compound  symmetry  case  theory  result
Zn₂In₂O₅  -  free-standing 2D crystal, constrained to the Cd₂In₂O₅ lattice  DFT-PBEsol  mean distance to the nearest neighbour 2.152 Å; height between the outermost atoms 9.020 Å; mean distance from the Zn site to its 6 nearest neighbours 2.220 Å
TaWS₄  -  free-standing 2D crystal  DFT-PBEsol  mean distance to the nearest neighbour 2.415 Å; height between the outermost atoms 3.126 Å; lattice constant a 3.231 Å; lattice constant b 5.611 Å; mean distance from the W site to its 6 nearest neighbours 2.412 Å
PtCo₃Si₄  Amm2  +1.12% [100]/[001] shear strain  DFT-PBEsol  mean distance to the nearest neighbour 2.333 Å; shortest distance from Si to its first shell of neighbours 2.300 Å; longest distance from Si to its first shell of neighbours 2.830 Å
PbFI  -  free-standing 2D crystal, -0.75% in-plane biaxial strain  DFT-PBE  mean distance to the nearest neighbour 2.848 Å; height between the outermost atoms 6.326 Å; shortest distance from I to its first shell of neighbours 3.393 Å; longest distance from I to its first shell of neighbours 3.792 Å
Ti5CN4  R-3m  on the lattice of Zr5CN4  DFT-PBE  mean distance to the nearest neighbour 2.284 Å; mean distance from the Ti site to its 6 nearest neighbours 2.311 Å
VSSe  P3̄m1  constrained to the TiSSe lattice  PBE+D3(BJ)  mean distance to the nearest neighbour 2.435 Å; mean distance from the V site to its 6 nearest neighbours 2.460 Å
MoFe₂B₄  Immm  -1.5% strain along the [010] axis, no transverse cell relaxation  DFT-PBEsol  mean distance to the nearest neighbour 1.932 Å; shortest distance from B to its first shell of neighbours 1.781 Å; longest distance from B to its first shell of neighbours 2.050 Å
ordered MoSe₀.₂₅Te₁.₇₅  P3m1  (0001) biaxial strain, ε∥ = +1.5%, ε⊥ = 0  rev-vdW-DF2  mean distance to the nearest neighbour 2.713 Å; shortest distance from Te to its first shell of neighbours 2.736 Å; longest distance from Te to its first shell of neighbours 2.746 Å
ordered Hf₀.₅Zr₀.₂₅Ti₀.₂₅N  P2/m  (100) biaxial strain, ε∥ = +2%, ε⊥ = 0  DFT-PBEsol  mean distance to the nearest neighbour 2.242 Å; shortest distance from Zr to its first shell of neighbours 2.282 Å; longest distance from Zr to its first shell of neighbours 2.282 Å
ordered Sn₀.₂Si₀.₈C  P3m1  +3.38% [11̄00]/[112̄0] shear strain  DFT-PBE  mean distance to the nearest neighbour 1.908 Å; shortest distance from C to its first shell of neighbours 1.850 Å; longest distance from C to its first shell of neighbours 2.067 Å
Mo4Ag  Fmmm  +3% uniaxial strain along [010], other dimensions held  DFT-PBE  mean distance to the nearest neighbour 2.710 Å; shortest distance from Mo to its first shell of neighbours 2.693 Å; longest distance from Mo to its first shell of neighbours 3.353 Å
Sr₂HgCrS₄  P4/mmm  +4.5% [001]/[100] shear strain  DFT-PBEsol  mean distance to the nearest neighbour 2.479 Å; shortest distance from Cr to its first shell of neighbours 2.265 Å; longest distance from Cr to its first shell of neighbours 2.266 Å